| crystal | space group | system | theory | result |
|---|---|---|---|---|
| MoPd3Si5 | P3m1 | - | PET-OMat-S (machine-learned potential) | elastic constant C44 30.89 GPa; Poisson's ratio (Hill average) 0.421; longitudinal speed of sound in a polycrystal 5.015 km/s; transverse speed of sound in a polycrystal 1.848 km/s; elastic Debye temperature 246.0 K |
| SmCoSi | P4/nmm | at a pressure of 9 GPa | LDA | density of states within about 0.2 eV of the Fermi level 3.646 states/eV per atom; spin polarisation near the Fermi level 82.30 %; largest spin moment on one atom 5.512 μB |
| IrAlF₆ | R3̄ | - | SevenNet-0 (machine-learned potential) | energy of formation -2.34 eV/atom |
| MnCoAl | I4mm | - | AM05 | density of states within about 0.2 eV of the Fermi level 1.073 states/eV per atom; mean Fermi velocity 1.967 10⁵ m/s; spin polarisation near the Fermi level 40.03 %; largest spin moment on one atom 1.784 μB |